Simulation summary

When BaPTe3 in P21/c (temperature: 300) is calculated with r2SCAN meta-GGA, the lattice thermal conductivity along the c axis at 300 K (BTE, r2SCAN) is 0.58 W/(m K).
We ran DD-r2SCANH with spin-orbit coupling on Cs2CdGeTe4 in C2 and found that its smallest vertical gap relative to the band gap Eg, both from DD-r2SCANH is 0.20 eV.
When the (001) surface of Nb6Mo3PtIn2 in P42/mmc is calculated with r2SCAN meta-GGA, the work function is 4.14 eV.
We ran r2SCAN meta-GGA on the (102) surface of FeB-type MnB in Pnma and found that its work function is 4.60 eV.
We ran r2SCAN meta-GGA on a (01-11) slab of Pb2CdS3 in P-3m1 and found that its E_surf is 0.35 J/m².
When Y2Sc3Se5 in R-3m is calculated with anisotropic Eliashberg theory in r2SCAN, the anisotropic Migdal–Eliashberg critical temperature Tc calculated with r²SCAN is 1.4 K.
We ran r2SCAN meta-GGA on Ba2Au3Ga5 in Ibam and found that its phonon-limited resistivity at 300 K along the most conductive direction (r2SCAN) is 48.15 μΩ-cm.
When Fe5Co5Al6Si4 in I-4 (spin-orbit: if heavy) is calculated with r2SCAN meta-GGA, the ρph(300 K) along the best-conducting direction (r2SCAN, SOC-corrected where applicable) is 2.43 μΩ-cm, the ratio of worst-direction to best-direction resistivity in r2SCAN, after any SOC correction is 1.03, the r2SCAN Ziman electron-phonon resistivity at 77 K, SOC-corrected where applicable is 0.15 μΩ-cm, the d ln ρe-ph/dT at T = 300 K (r2SCAN, SOC-corrected where applicable) is 0.456 % per K, the r2SCAN Drude scattering time τ of electrons at 300 K, including any SOC correction is 160.5 fs and the Drude plasma frequency from r2SCAN, SOC-corrected where applicable is 3.51 eV.